compound, symmetry, system, theory, average nearest-neighbor distance ⟨dNN⟩ [Å], Ir-site bond length averaged over the 13 nearest neighbours [Å]
Ir4GeSi3, R3, on the lattice of Co4GeSi3, DFT-PBEsol, 2.338, 2.553